Calculated properties

At the HSE06 level, Mg4HgPbSe4Te2 [Cm] (-3% biaxial strain in the (010) plane) shows a unit-cell parameter a of 7.389 Å, a unit cell dimension b of 14.29 Å, a lattice parameter c of 6.811 Å, a theoretical density of 4.971 g/cm^3, an average nearest-neighbor distance ⟨dNN⟩ of 2.631 Å and a smallest first-neighbour distance of tellurium of 2.780 Å.
At the HSE06 level, Fr2AsOF5 [I4mm] (-2.4% uniaxial strain along [110]) shows a unit-cell parameter a of 6.403 Å, a lattice parameter c of 9.876 Å, a theoretical density of 5.186 g/cm^3, an average nearest-neighbor distance ⟨dNN⟩ of 2.096 Å, a smallest first-neighbour distance of oxygen of 1.656 Å and a longest O bond length in the first coordination shell of 1.656 Å.
According to r²SCAN, PtNi7 [P-6m2] (+1.2% biaxial strain in the (0001) plane) has a unit-cell parameter a of 5.078 Å, a lattice parameter c of 4.099 Å, a theoretical density of 10.99 g/cm^3, an average nearest-neighbor distance ⟨dNN⟩ of 2.498 Å, a smallest first-neighbour distance of platinum of 2.539 Å and a longest Pt bond length in the first coordination shell of 2.544 Å.
According to GGA-PBEsol, TiVCr2N4 [Pmm2] (at 3 GPa) (remark: doubtful) has a unit-cell parameter a of 2.944 Å, a unit cell dimension b of 4.093 Å, a lattice parameter c of 5.692 Å, a theoretical density of 6.267 g/cm^3, an average nearest-neighbor distance ⟨dNN⟩ of 2.025 Å and a smallest first-neighbour distance of chromium of 2.004 Å.
According to HSE06, Li2HfZr3N6 [Cm] (at 2 GPa) has a unit-cell parameter a of 16.31 Å, a unit cell dimension b of 3.222 Å, a lattice parameter c of 5.584 Å, a theoretical density of 6.623 g/cm^3, an average nearest-neighbor distance ⟨dNN⟩ of 2.172 Å and a smallest first-neighbour distance of nitrogen of 2.093 Å.
According to HSE06, a nanosheet of NbSe2Cl2 (-1% uniaxial strain in its plane, at right angles to a shortest lattice vector) has a unit-cell parameter a of 6.405 Å, a unit cell dimension b of 11.27 Å, an average nearest-neighbor distance ⟨dNN⟩ of 2.464 Å, a thickness excluding van der Waals radii of 4.340 Å, a smallest first-neighbour distance of niobium of 2.595 Å and a longest Nb bond length in the first coordination shell of 2.914 Å.
According to GGA-PBEsol, CsCrSe2 [R-3m] has a unit-cell parameter a of 3.855 Å, a lattice parameter c of 23.53 Å, a theoretical density of 5.639 g/cm^3 and an average nearest-neighbor distance ⟨dNN⟩ of 2.787 Å.
At the r²SCAN level, AgSn2Se3 [Immm] (+1% biaxial strain in the (001) plane) shows a unit-cell parameter a of 4.175 Å, a unit cell dimension b of 5.814 Å, a lattice parameter c of 12.19 Å, a theoretical density of 6.532 g/cm^3, an average nearest-neighbor distance ⟨dNN⟩ of 2.902 Å and a smallest first-neighbour distance of tin of 2.907 Å.